monoclinic Ta₂TiO₆ [Cm] by hybrid DFT (HSE06) -> calculated band gap 0.9 eV